Computed values

With r2SCAN+rVV10, we obtain for Y$_{3}$AsSe$_{6}$ in Cmc2$_{1}$, orthorhombic a shortest As–Se distance of 2.45 Å and a shortest Y–Se distance of 2.82 Å.

With r²SCAN, we obtain for ScMg$_{3}$Co$_{8}$ in P3m1, trigonal a distance between nearest cobalt atoms of 2.37 Å, a shortest Mg–Co distance of 2.79 Å and a shortest Sc–Co distance of 2.83 Å.

Calculations on Ca$_{2}$NiPt$_{4}$Sn$_{3}$ in P-4m2, tetragonal with r²SCAN yield a shortest Pt–Sn distance of 2.60 Å, a shortest Ni–Pt distance of 2.65 Å and a shortest Ca–Pt distance of 3.12 Å.

Calculations on NiRhS$_{4}$ in P2$_{1}$/c, monoclinic with r²SCAN yield a distance between nearest sulfur atoms of 2.09 Å, a shortest Ni–S distance of 2.39 Å and a shortest Rh–S distance of 2.39 Å.

With r2SCAN+rVV10, we obtain for KCaSbI$_{6}$ in P312, trigonal a shortest Sb–I distance of 3.03 Å, a shortest Ca–I distance of 3.11 Å and a shortest K–I distance of 3.45 Å.

Calculations on ZrTi$_{4}$Cu in P4/mmm, tetragonal with r²SCAN yield a shortest Ti–Cu distance of 2.69 Å, a distance between nearest titanium atoms of 2.82 Å and a distance between nearest zirconium atoms of 2.93 Å.

With r2SCAN+rVV10, we obtain for C$_{15}$H$_{15}$N$_{3}$S in P-1, triclinic a shortest H–N distance of 1.02 Å, a shortest C–H distance of 1.08 Å, a shortest C–N distance of 1.29 Å, a distance between nearest carbon atoms of 1.39 Å and a shortest C–S distance of 1.68 Å.

With r2SCAN+U, we obtain for Rb2LiFeCl6 in Fm-3m a shortest Fe–Cl distance of 2.40 Å, a shortest Li–Cl distance of 2.58 Å and a shortest Rb–Cl distance of 3.52 Å.

Calculations on RbGaBiH in P3m1, trigonal with r2SCAN+rVV10 yield a shortest Ga–H distance of 1.63 Å, a shortest Rb–H distance of 2.72 Å and a shortest Ga–Bi distance of 2.77 Å.

With r²SCAN, we obtain for ReP3 in Pnma a distance between nearest phosphorus atoms of 2.21 Å and a shortest Re–P distance of 2.35 Å.

With r²SCAN, we obtain for Sr$_{4}$Cu$_{2}$Mn$_{3}$O$_{8}$Se$_{2}$ in I4/mmm, tetragonal a shortest Mn–O distance of 1.92 Å, a shortest Cu–Se distance of 2.48 Å and a shortest Sr–O distance of 2.49 Å.

Calculations on Li$_{3}$BiBr$_{6}$ in C2, monoclinic with r2SCAN+rVV10 yield a shortest Li–Br distance of 2.69 Å and a shortest Bi–Br distance of 2.83 Å.

With r²SCAN, we obtain for Ta$_{4}$C$_{3}$ in C2/m, monoclinic a shortest Ta–C distance of 2.14 Å.

With r2SCAN+rVV10, we obtain for Ag5AuCl12 in P-1 a shortest Au–Cl distance of 2.31 Å and a shortest Ag–Cl distance of 2.46 Å.

With r2SCAN+rVV10, we obtain for Ba4InO in Cmcm a shortest Ba–O distance of 2.66 Å and a shortest Ba–In distance of 3.74 Å.

With r2SCAN+rVV10, we obtain for ScNpCl$_{6}$ in C2/m, monoclinic a shortest Sc–Cl distance of 2.49 Å and a shortest Np–Cl distance of 2.72 Å.